First-principles data

reaction Ru(Me-amd)2(CO)2* → Ru(Me-amd)2(CO)* + CO* on Ru(10-15) precovered with 5.9 CO per nm², 1.69 nm² cell, Me-amd: N,N'-dimethylacetamidinate by r²SCAN+rVV10//rev-vdW-DF2 (remark: the same calculation in rev-vdW-DF2 missed its lab check on clean surfaces' barriers; the saddle has no imaginary mode on a rigid slab; any barrier to entering the layer is left out) → energy of the transition state relative to the gas-phase reactant -5.52 eV
reaction chd* → cyclo[CH2CHCHCHCHCH]* + H* on Mo(110) precovered with 2.3 (EtCp) per nm², 1.75 nm² cell, chd: 1,3-cyclohexadiene by RPBE//rev-vdW-DF2 (remark: any barrier to entering the layer is left out) → energy of the transition state relative to the gas-phase reactant 1.57 eV
reaction W((CH3)3CN)2(N(CH3)2)2* → W(CH3C(CH2)(CH3)N)((CH3)3CN)(N(CH3)2)2* + H* on Si-terminated tetragonal WSi2(112) by optB88-vdW//rev-vdW-DF2 (remark: the same calculation in rev-vdW-DF2 missed its lab check) → energy of the transition state relative to the gas-phase reactant -1.42 eV
the reaction Rh(CH2CHCHCH2)(Cp)* → Rh(Cp)* + CH2CHCHCH2* on Rh(111) precovered with 7.6 CO per nm², 1.57 nm² cell by RPBE//rev-vdW-DF2 (remark: a lower path may have been missed; DFT didn't follow the whole path) → energy of the transition state relative to the gas-phase reactant 2.25 eV